Q: What does LDA give for monoclinic Ba3MoO6 (barium molybdenum oxide) (space group C2/m, No. 12) ([100], [010] shear strain component = +2.25%)?
A: The calculated lowest direct bandgap is 2.323 eV.